Simulation summary

Crystal; System; Method; Remark; EB(Cu 2p3/2) − EB(substrate Cu 2p3/2) [eV]; Cu 2p3/2 BE shift from the substrate line (initial-state part only) [eV]; Cu 2p3/2 final-state shift vs. the substrate line [eV]
clean (111)-oriented Cu2O surface; "surface Cu atom (bonded to H and O, and to Si of the adsorbate; 0.6 Å below the adsorbate-free surface's top heavy atom) beside reacted SiH4 (split into SiH3 (on Cu and O) and H (on Cu)), adsorbed at a surface density of 0.81 × 10¹⁴ per cm²"; r2SCAN ΔSCF on r2SCAN+rVV10 geometries; "its lab check passed, but had no case like this; another termination may be more stable; the surface is metastable, as it has a lower form; includes a rearrangement of the slab; other products may be lower; less sure for a transition metal in a compound"; 0.71; 0.13; 0.58